Computed values

| compound | system | functional | remark | polarization estimated from nominal ionic charges [μC cm⁻²] |
|---|---|---|---|---|
| perovskite BaTiO3 with 1 substitutional Ca_Ti and 1 V_O in 8 formula units | zero-stress geometry in P1, lowest-energy atomic arrangement found, axes chosen so that a_pc ≤ b_pc ≤ c_pc | r²SCAN+rVV10 | not checked against measurements; functionals give different space groups; the cell is polar, so this may be a frozen ferroelectric's response; includes local shifts around the defects | 21.4 |